{"compound": "HfSSe", "system": "neutral missing Se atom (site 1 of 3) in a sheet, 27 atoms per supercell, pure elements as reference", "method": "LDA", "remark": "doubtful: it includes the strain energy of another functional's geometry", "formation energy E_f [eV]": 2.92}
{"compound": "MoSi3C4", "space_group": "P3m1", "system": "neutral missing C atom (site 3 of 4), 32 atoms per supercell, pure elements as reference", "method": "MACE-MPA-0 (machine-learned potential)", "formation energy E_f [eV]": 0.87}
{"compound": "B20 cobalt monosilicide", "system": "neutral Co antisite on the Si site, cobalt-rich, 32 atoms/cell", "method": "PBE", "formation energy E_f [eV]": 0.77}
{"compound": "MoWS2Te2", "space_group": "P-6m2", "system": "neutral missing W atom, (0001) biaxial strain ε = -0.75% (indexed on the ordered crystal's axes), 24 atoms per cell, elemental reference states", "method": "PBE+D3(BJ)", "formation energy E_f [eV]": 5.61}
{"compound": "lithium hydride (LiH)", "space_group": "R-3m", "system": "neutral missing Li atom, (111) biaxial strain ε = -2.4%, 54-atom cell, H-rich limit", "method": "MACE-MPA-0+D3(BJ) (machine-learned potential)", "formation energy E_f [eV]": 0.46}
{"compound": "MgZn4Te5", "space_group": "Cm", "system": "neutral Te vacancy (site 4 of 5), 30-atom cell, from the pure elements", "method": "r²SCAN", "formation energy E_f [eV]": 3.31}
{"compound": "GaVC2", "space_group": "Cm", "system": "neutral missing C atom (site 5 of 10), 40 atoms per supercell, pure elements as reference", "method": "PBEsol", "remark": "doubtful", "formation energy E_f [eV]": 1.27}
{"compound": "silicon dioxide (SiO2)", "space_group": "P1", "system": "neutral missing O atom (site 4 of 8), silicon-rich, 24 atoms/cell", "method": "PET-OMAD-S+D3(BJ) (machine-learned potential)", "formation energy E_f [eV]": 1.39}
{"compound": "L12 Cu3Au", "space_group": "Pm-3m", "system": "neutral missing Au atom, gold-rich, 32 atoms/cell", "method": "rev-vdW-DF2", "remark": "doubtful: it includes the strain energy of another functional's geometry", "formation energy E_f [eV]": 1.33}
{"compound": "Ni2PAs", "space_group": "P3m1", "system": "neutral P vacancy, 36-atom cell, from the pure elements", "method": "MACE-MPA-0 (machine-learned potential)", "formation energy E_f [eV]": 0.85}
{"compound": "MgCd2SeTe2", "space_group": "P3m1", "system": "neutral missing Mg atom, 24 atoms per supercell, pure elements as reference", "method": "PBE", "formation energy E_f [eV]": 3.86}
{"compound": "NaLiNb2O6", "space_group": "R3", "system": "neutral interstitial Li, 40 atoms per supercell, pure elements as reference", "method": "PBEsol", "formation energy E_f [eV]": -0.77}
{"compound": "SnGeSi10", "space_group": "Cm", "system": "neutral Ge interstitial, 36-atom cell, from the pure elements", "method": "LDA", "remark": "doubtful: it includes the strain energy of another functional's geometry", "formation energy E_f [eV]": 2.84}
{"compound": "W2MoGe2Si4", "space_group": "Imm2", "system": "neutral W vacancy, 27-atom cell, from the pure elements", "method": "RPBE", "remark": "doubtful: it includes the strain energy of another functional's geometry", "formation energy E_f [eV]": 2.47}
{"compound": "TaTiCN", "space_group": "P4/mmm", "system": "neutral C antisite on the N site, 32 atoms per supercell, pure elements as reference", "method": "PBE", "formation energy E_f [eV]": 0.79}
{"compound": "TiTaSi2", "space_group": "P-6m2", "system": "neutral missing Si atom, 36 atoms per supercell, pure elements as reference", "method": "optB88-vdW", "remark": "doubtful: it includes the strain energy of another functional's geometry", "formation energy E_f [eV]": 1.40}